Calculated properties

Formula, Symmetry, System, Functional, Remark, Result
"P42/nmc-phase ZrO2 whose cation sites are 6.25% Gd and whose O sites are 1.56% vacant, the vacancies compensating the dopant", -, "clamped to the polar phase's (001) plane at -2% biaxial strain, in its own lowest orientation, one quasi-random Zr30Gd2O63 cell", HSE06 on r2SCAN+rVV10 geometries, not checked against measurements; 4f levels left out, "E_HOMO − E_HOMO(polar Pca2_1 film), anion-aligned -0.08 eV; conduction band minimum relative to that of the polar Pca21 film (aligned at the anions) 0.39 eV"
the aqueous cleavage of the Si-N bond of Si(NH2)2(OH)-NHSiH3 (a cluster model of silicon nitride) by F⁻ with NH4⁺, -, "3 further explicit waters, etchant at 1 mol/L, its parts already together, associative path", LC-ωPBE-D3(BJ)/SMD//B3LYP-D4, "this method missed its lab check; the change with temperature is unreliable; probably overstates the barrier, as another protonated group would leave first; ωB97M-V's Si-N barriers are far below those from measured etch rates", decadic logarithm of the Eyring–Polanyi rate per bond in s⁻¹ at 80 °C with the pre-formed etchant complex at 1 mol dm⁻³ 4.3
non-defective O site near the a-Al2O3/In2O3(001) (bixbyite) interface, -, "3.1 Å into the amorphous Al2O3 from interface 2, total charge +1, reaction: O-H → H on another O, sought towards the channel's middle", DFT-r2SCAN, one path at one site in one model; may include a change elsewhere in the stack; an end point may not be fully relaxed; the products have a lower arrangement; only H's modes are counted; not checked against measurements, "zero-point energy correction to the forward activation energy, with hydrogen -0.140 eV; zero-point vibrational energy (ZPVE) correction to the forward barrier height, deuterium case -0.099 eV; change in reverse barrier height due to zero-point energy, H case -0.136 eV; change in reverse barrier height due to zero-point energy, D case -0.096 eV; ZPE correction to the reaction energy (H) -0.004 eV; ZPE correction to ΔE_rxn with D in place of H -0.003 eV"
thermal ALD of Ir on Ir(111) using Ir(EtCp)(COD) and O2, -, "doses: 10 Pa for 2 s then 100 Pa for 10 s, with 5 s purges, cod: 1,5-cyclooctadiene", a mean-field microkinetic model on optB88-vdW//rev-vdW-DF2 (worse than guessing on published processes), "this model missed its lab check; the model has no sink for the precursor's carbon, so any that stays limits growth", "T_low of the atomic layer deposition window, scanned from 50 to 400 °C 300 °C"
indium monoarsenide, F-43m, "Sb substituting for As at the (110) antiphase boundary, after sliding sideways from the ideal structure, charge 0", DFT-r2SCAN, -, "Bader charge of Sb at the site nearest the fault plane -0.26 e; dNN(Sb), site closest to fault plane 2.617 Å; QTAIM charge of Sb at a site remote from the fault -0.57 e; distance between Sb and its closest neighboring atom, far from the fault 2.782 Å; relaxation volume far from the fault 11.9 Å^3"
amorphous indium gallium zinc oxide with an atomic ratio of In:Ga:Zn = 1:1:2, -, "Zn atom (bonded to 4 O; 3.62 Å from the defect) at an O vacancy holding one H (charge +1; as H on metal; the missing O was bonded to 2 Ga and 1 Zn; nearest metals Ga at 1.8 Å, Ga at 2.1 Å, Ga at 3.2 Å, Zn at 3.4 Å and Zn at 3.4 Å)", LAK on r2SCAN geometries, such values missed their lab check; a learned potential made the glass; includes a lasting rearrangement of the glass, C_Q (e²qQ/h) of ⁶⁷Zn -15.5 MHz
bare TiN(100), -, "reaction MoO2Br2 → MoO2Br* + Br*, 1.16 nm² cell", optB88-vdW//r2SCAN+rVV10, r2SCAN+rVV10 missed its lab check on barriers, energy barrier with respect to the adsorbed state 0.64 eV; transition-state energy relative to the separated reactants -3.71 eV
amorphous indium gallium zinc oxide with an atomic ratio of In:Ga:Zn = 10:1:1, -, "O atom (bonded to 3 In at 2.08 to 2.20 Å), defect-free, quenched sample 1", DFT-r2SCAN, "such values missed their lab check; a learned potential made the glass; the sign means little, as η is near 1", oxygen-17 quadrupolar coupling C_Q 6.03 MHz; quadrupole asymmetry parameter η 0.98
"HCl-treated ZnO(10-10) (wurtzite, bare before treatment, 6.0 molecules adsorbed per nm²)", -, "reaction HCl(g) → HCl(surface, split or whole), 1.34 nm² cell", RPA@PBEsol//r2SCAN+rVV10, not checked against measurements, average reaction energy from zero to this coverage -1.82 eV
"acetic acid adsorbed on Si(100)-(2×1), with one Cl on each dimer atom", -, "coverage 0.85 per nm², intact", RPA@PBEsol//r2SCAN+rVV10, not checked against measurements, adsorption energy E_ads (negative = exothermic) -0.18 eV
the reaction CH2CHC* → CHCHC* + H* on Ru(10-15), -, -, optB88-vdW//rev-vdW-DF2, not checked against measurements, reaction energy with each species adsorbed separately -0.28 eV
tetragonal (P42/nmc) HfO2 with Sc on 6.25% of the cation sites and compensating vacancies on 1.56% of the O sites, -, "clamped to the polar phase's (001) plane at -1% biaxial strain, in its own lowest orientation, one quasi-random Hf30Sc2O63 cell", DFT-r2SCAN, the same calculation in r2SCAN+rVV10 missed its lab check; functionals disagree widely, "mean strain-clamped static permittivity, electronic plus ionic 74.8; ε⊥ at constant strain (4-fold axis in-plane) 113.5; lowest principal static dielectric constant at constant strain 17.8; median principal value of the static relative permittivity tensor, constant strain 84.0; largest eigenvalue of the static dielectric tensor at fixed strain 122.7"
non-crystalline In-Zn oxide of metal composition In:Zn = 1:1, -, "O atom (bonded to 3 In and 1 Zn; 3.80 Å from the defect) at interstitial H (charge +1; as a hydroxyl; nearest metals Zn at 2.4 Å, Zn at 2.6 Å, In at 2.6 Å, In at 2.8 Å and In at 3.0 Å)", LAK on r2SCAN geometries, such values missed their lab check; a learned potential made the glass, oxygen-17 quadrupolar coupling C_Q -1.40 MHz
amorphous Al2O3 surface at a coverage of 7.2 F atoms per nm², -, "surface Al atom (bonded to F and 3 O; 1.6 Å below the adsorbate-free surface's top heavy atom) beside intact adsorbed AlMe2Cl, coverage 0.90 per nm²", PBEsol ΔSCF on r2SCAN+rVV10 geometries, "its lab check passed, but had no case like this; one small patch, and a learned potential made the glass; the surface is metastable, as it has a lower form; a bond of the surface opens", Al 2p3/2 core-level shift with respect to the substrate line -0.13 eV
sinoite (disilicon dinitride oxide), -, "complex of an oxygen-on-nitrogen antisite and the silicon vacancy, charge -2, spin 1/2, about C1 symmetry, nucleus: N with 2 Si at 1.64 Å, 2.73 Å from the atom with the most spin", PBEsol on HSE06 geometries, -, a_iso(¹⁴N) 36.3 MHz; ¹⁴N dipolar HFCC A_dip (A∥ = A_iso + 2A_dip) 10.9 MHz; CQ(¹⁴N) -1.58 MHz; Voronoi atomic spin population ρ 0.237 electrons
bare W(110), -, "reaction Hf(MeCp)2Me(OMe) → C14H19HfO* + H* (by C-H scission; Hf(MeCp)2Me(OMe) = methoxo(methyl)bis(methylcyclopentadienyl)hafnium) at a full inhibitor layer of acetylacetone (enol) (bound by Hacac → C5H7O2* + ½ H2; 2.7 per nm²), 1.48 nm² cell, gas at 10 Pa", transition-state theory on r2SCAN+rVV10, not checked against measurements; an unconfirmed saddle; assumes that the H is carried off; with estimated vibrations, "log10 of the net turnover frequency in s⁻¹ at 150 °C, neglecting competing reactions -13.7; log10 of the net turnover frequency in s⁻¹ at 250 °C, neglecting competing reactions -11.9; log10 of the net turnover frequency in s⁻¹ at 350 °C, neglecting competing reactions -10.7"
alpha-quartz silicon(IV) oxide, P3_221, "aluminum incorporated on the silicon sublattice, in its lowest form at each charge", HSEsol, not checked against measurements, (1+/0) CTL above the VBM 0.15 eV; pressure coefficient of the (+1/0) charge transition level with respect to the valence band edge -6 meV/GPa; ∂(E_CBM − ε(+1/0))/∂P 110 meV/GPa
"ZB ZnS(110) at a coverage of 1 H2S per top-layer Zn (2/3 as H2S*, 1/3 as SH* + H*)", -, "band of the S-H stretch of SH bonded to Zn (the lower in wavenumber of 2 such; one mode per cell), 1.2 nm² cell", DFT-PBEsol, "not checked against measurements; rough, from few k-points", "infrared intensity per cell, sum of the two in-plane polarizations 640 km/mol"
gas-phase reaction TiF4(NMe3) → TiF4 + NMe3, -, -, ωB97M-V//PBE0-D3(BJ), not checked against measurements, ΔH_diss(298 K) of the bond 92.3 kJ/mol; reaction Gibbs free energy at 298 K and 1 bar 43 kJ/mol; reaction Gibbs free energy at 500 K and 1 bar 9 kJ/mol; reaction Gibbs free energy at 700 K and 1 bar -24 kJ/mol
zinc-blende GaAs, F-43m, "F on As's site, charge +1, spin 1/2, about Cs symmetry, nucleus: As with 4 Ga at 2.45 Å, 6.19 Å from the atom with the most spin, mean of 2 alike", DFT-HSE06, this charge is never the stable one, Voronoi atomic spin population ρ 0.017 electrons; local s-channel spin population (PAW-sphere projection) 0.002 electrons; Np↑ − Np↓ in the atom's PAW sphere 0.008 electrons
the aqueous cleavage of the Si-H bond of SiH(SiH3)2-H (a cluster model of silicon) by OH⁻, -, "4 further explicit waters, etchant at 1 mol/L, associative path", PBE0-D3(BJ)/SMD//B3LYP-D4, this method missed its lab check, largest free energy barrier at 25 °C measured from the reactants or any preceding minimum 66.2 kJ/mol; base-10 logarithm of the per-bond Eyring rate in s⁻¹ at 25 °C and an etchant concentration of 1 mol L⁻¹ 1.2
"vacancy-compensated Li-doped ZrO2 (monoclinic, P21/c) with 6.25% Li on cation sites and 4.69% vacancies on O sites", -, "stress-free, one quasi-random Zr30Li2O61 cell", r2SCAN+rVV10, -, ECN of Li 4.8; average bond length of Li 2.092 Å; ECN of Zr 6.5; average bond length of Zr 2.130 Å; ECN of O 3.4; average bond length of O 2.131 Å
dissociation of gas-phase ReO2Cl2⁺ into ReOCl2⁺ and O, -, -, ωB97M-V//ωB97X-D3(BJ), not checked against measurements; a ground state's spin is unsure, energy of dissociation at 0 K 5.58 eV
the reaction SiI(CH3)3* → Si(CH3)3* + I* on Mo(110), -, -, harmonic transition-state theory on r2SCAN+rVV10//rev-vdW-DF2, the same calculation in rev-vdW-DF2 missed its lab check on barriers, "log10 k_fwd (s⁻¹) at 200 °C 10.9; log10 k_fwd (s⁻¹) at 300 °C 11.1; log10 k_fwd (s⁻¹) at 400 °C 11.3; 300 °C reverse rate constant per site at unit coverages, log10(k/s⁻¹) -5.6; log10 of the reaction probability per incident gas molecule at 300 °C 0.0"
wurtzite GaN, P63mc, Cd on Ga's site, DFT-r2SCAN, -, unpaired electron number in the q = 0 state 1; unpaired electron number in the q = -1 state 0.0; Cd local moment for q = 0 (PAW sphere) 0.04 μ_B
rock-salt magnesium monoxide, -, "oxygen interstitial, charge +1, spin 1/2, about C2h symmetry, nucleus: O with 6 Mg at 2.09 to 2.17 Å, 2.43 Å from the atom with the most spin, mean of 2 alike", DFT-HSE06, -, isotropic hyperfine parameter a for ¹⁷O -6.53 MHz; ¹⁷O dipolar hyperfine coupling T (A∥ = a_iso + 2T) -7.21 MHz; oxygen-17 quadrupole coupling constant (QCC) -0.46 MHz; η 0.62; Voronoi atomic spin population ρ 0.041 electrons; local s-channel spin population (PAW-sphere projection) 0.001 electrons
isolated Be⁰–Pt⁰ atom pair, -, "lowest electronic state found, the interaction energy over the bare nuclei's repulsion", scalar-relativistic r2SCAN, not checked against measurements, Coulomb screening function at an internuclear distance of 0.45 Å 0.0684; Coulomb screening function at an internuclear distance of 0.5 Å 0.0555; Coulomb screening function at an internuclear distance of 0.6 Å 0.0375
Si-Si bond oxidation in an aqueous medium with HO2⁻ as the oxidant (silicon represented by a Si(OH)3-SiH2OH cluster), -, "3 further explicit waters, etchant at 1 mol/L, multistep oxidation", r2SCAN-D4/SMD//B3LYP-D4, this method missed its lab check, "ΔG of the reactant complex vs. separated reactants (25 °C) -25.4 kJ/mol; G_rel of the first intermediate (uncleaved bond) at 25 °C, referenced to the free reactants -14.5 kJ/mol; Gibbs energy of the second transition state relative to the separated reactants (Si-O forms and Si-O breaks, 25 °C) 4.7 kJ/mol; relative Gibbs energy of the adduct INT2 (25 °C, separated reactants as zero) -13.5 kJ/mol; Gibbs energy of the third transition state relative to the separated reactants (Si-O forms, Si-Si breaks, O-O breaks and H transfer, 25 °C) -21.4 kJ/mol; ΔG of the product complex vs. separated reactants (25 °C) -601.4 kJ/mol"
AlCl3 adsorbate on a bare hexagonal La2O3(0001) slab, -, "coverage 0.83 per nm², intact", RPBE-D3//r2SCAN+rVV10, not checked against measurements, Ead referenced to 0.5 Al2Cl6 -2.35 eV
CO* → C* + O* on the Si-terminated (10-12) surface of NbSi2, -, -, r2SCAN+rVV10//rev-vdW-DF2, the same calculation in rev-vdW-DF2 missed its lab check, "activation energy from the adsorbed reactant 1.14 eV; Ea,app (from the gas-phase reactant) -0.32 eV"
"wurtzite GaN alloyed with Be and Si at 16.7% and 16.7% of the cation sites, respectively", -, "stress-free, one quasi-random Ga32Be8Si8N48 cell", DFT-r2SCAN, not checked against measurements, cell parameter a 3.091 Å; c-axis lattice parameter 5.022 Å
CH2CC_ads → CHCC_ads + H_ads on silicon-terminated tetragonal MoSi2(112), -, -, rev-vdW-DF2, this method missed its lab check, activation energy from the adsorbed reactant 0.92 eV